Computed values

Al2In2PAsSb2 [Amm2]; MACE-MPA-0 (machine-learned potential); ΔH_f -0.2 eV/atom
Mg2PdO3 [Immm]; TM (remark: doubtful: a missing or small moment may come from starting with too little spin, or none); computed VBM–CBM gap 0.0 eV
Pb3CdSeTe3 [Cm]; r2SCAN; volume per atom 32 Å3/atom
Pd3InSn2 [No. 187]; r2SCAN; theoretical density 9.061 g/cm^3; nearest-neighbor distance averaged over all atoms 2.777 Å
In4Al2N5As [No. 156]; vdW-DF3-opt2; volume per atom 16 Å3/atom
Li6UO6 [No. 166], uniaxial ε_[1-100] = +3%, ε_⊥ = 0; PBEsol (remark: without LO-TO splitting); highest optical phonon frequency at Γ 694 cm⁻¹
Fe2Pd3Ni3 [No. 47], -1% (001) biaxial strain; HSE06; computed VBM–CBM gap 0.0 eV
C6H12N2S4Sn [No. 15]; PBEsol (remark: doubtful: it includes the strain energy of another functional's geometry); ΔH_f -0.2 eV/atom
Zr6MoCu [No. 47]; PBEsol; volume per atom 20 Å3/atom
Sn3Si4C5 [P3m1]; MACE-MPA-0 (machine-learned potential); lowest ω_opt(Γ) (< 0 if imaginary) 29.75 cm⁻¹
TaWSSe3 [No. 164]; SCAN+rVV10; volume per atom 21 Å3/atom
C8H7BrO2 [P-1], at 2 GPa; r2SCAN+D3(BJ) (remark: without LO-TO splitting); highest optical phonon frequency at Γ 3228 cm⁻¹
Cd2MnPN4 [Fmm2]; PBEsol; transverse elastic wave velocity in the polycrystal 3.169 km/s; θ_D from elastic constants 459.2 K
Nb5Se2 [No. 139]; mBEEF (remark: doubtful: it includes the strain energy of another functional's geometry); ΔH_f -0.4 eV/atom
V2CoNi2Si4 [No. 156]; r2SCAN; ΔH_f -0.2 eV/atom
MnFe6Ge6 [No. 191], [11-20] axis strained uniaxially by -2%; PBEsol; volume per atom 13 Å3/atom